formula; space group; method; theoretical VBM–CBM gap [eV]
monoclinic Cu2CdGeTeS3; No. 8; DFT-HSE06; 1.20